r²SCAN with HSE06 band edges predicts that an As atom occupying an O lattice site (As_O) in alpha-Ga2O3 (remark: a further charge may be stable; this method missed its lab check) has a highest stable defect charge state of 5 e and a lower end of the stable charge-state range of -1 e.

r²SCAN with HSE06 band edges gives a Ga atom occupying a Ti lattice site (Ga_Ti) in tetragonal BaTiO3 (space group P4mm) (remark: the perfect host is probably unstable at 0 K; this method missed its lab check) a highest stable defect charge state of 1 e and a lower end of the stable charge-state range of -1 e.